1. KO3Ru (space group Pm-3m): GGA-PBEsol ΔEf -1.26 eV per atom
2. InSeTeY (space group R3m): GGA-PBEsol ΔEf -1.12 eV per atom
3. Co4Fe4Pt (space group I4/mmm): GGA-PBEsol ΔEf 0.01 eV per atom
4. In3Ti5 (space group P6_3/mcm): SevenNet-0 (machine-learned potential) ΔEf -0.11 eV per atom
5. B4CdMg (space group Cm): BLYP (remark: doubtful: it includes the strain energy of another functional's geometry) ΔEf 0.23 eV per atom
6. Ag5Mn2Sb (space group I4mm): SevenNet-0 (machine-learned potential) (remark: doubtful: it relaxed to a cell whose proportions differ from the given one's by over 8%) ΔEf 0.17 eV per atom
7. AgAu2CsSe2 (space group C2/c): r²SCAN ΔEf -0.55 eV per atom
8. Ag2Sn3 (space group P6_3/mmc): PET-OMAD-S (machine-learned potential) ΔEf 0.00 eV per atom
9. La4N2O3 (space group C2/m): SevenNet-l3i5 (machine-learned potential) ΔEf -2.45 eV per atom
10. Cr4Mo (space group R-3m): HSE06 (remark: doubtful: the reference from which the result counts may be unsound) ΔEf 0.90 eV per atom
11. ClHOSr (space group C2/m): GGA-PBEsol ΔEf -2.20 eV per atom
12. SnH3Cl (space group Cmc21): PET-OMat-S+D3(BJ) (machine-learned potential) ΔEf -0.20 eV per atom
13. GeNi3 (space group Fm-3m): r²SCAN ΔEf -0.17 eV per atom; vs expt.: GeNi3 (Pm-3m): formation enthalpy -117 kJ/mol
14. NaTiPO5 (space group C2/c): SevenNet-0+D3(BJ) (machine-learned potential) ΔEf -2.66 eV per atom
15. NbNi5 (space group F-43m): GGA-PBEsol ΔEf -0.22 eV per atom
16. GeLi2S4Zn (space group Aem2): BEEF-vdW (remark: doubtful: it includes the strain energy of another functional's geometry) ΔEf -0.97 eV per atom
17. ZnHgSi2P4 (space group I-4): SOGGA11 (remark: doubtful: it includes the strain energy of another functional's geometry) ΔEf -0.18 eV per atom
18. Se3V2 (space group C2/m): rVV10 ΔEf -0.64 eV per atom
19. SSe7V4 (space group P3m1), ferromagnetic order: r²SCAN+D3(BJ) ΔEf -0.87 eV per atom
20. Cu2InNi2Sn (space group P-6m2): rSCAN (remark: doubtful: it includes the strain energy of another functional's geometry) ΔEf -0.04 eV per atom
21. Cu6TaTi2 (space group P6/mmm): GGA-PBEsol ΔEf -0.08 eV per atom
22. HfMoS6Zr (space group P-31m): TPSS (remark: doubtful: it includes the strain energy of another functional's geometry) ΔEf -1.17 eV per atom
23. SSc2SeTe (space group Pm): rev-vdW-DF2 ΔEf -1.63 eV per atom
24. Cu3Ni2 (space group Immm): LDA (remark: doubtful: it includes the strain energy of another functional's geometry) ΔEf 0.04 eV per atom
25. Mn8C (space group Fm-3m): r²SCAN (remark: doubtful) ΔEf -0.03 eV per atom
26. Ag2Ba2SeTe2 (space group C2/m): r²SCAN+D3(BJ) (remark: doubtful: it includes the strain energy of another functional's geometry) ΔEf -1.27 eV per atom
27. I2Sr2Te (space group R-3m): rev-vdW-DF2 ΔEf -1.93 eV per atom
28. Al2BaCaO5 (space group Cm): MACE-MPA-0 (machine-learned potential) ΔEf -2.99 eV per atom
29. CaZnSn4 (space group Immm): r²SCAN ΔEf -0.17 eV per atom
30. Ca5Ga4Sn (space group P4/mmm): GGA-PBEsol ΔEf -0.49 eV per atom
31. Ni2SSe3 (space group C2/m), 29% unlike-species pairs, C2/m ordering: rev-vdW-DF2 ΔEf -0.33 eV per atom
32. Ag2SnSe3 (space group Cmc21): GGA-PBEsol ΔEf -0.19 eV per atom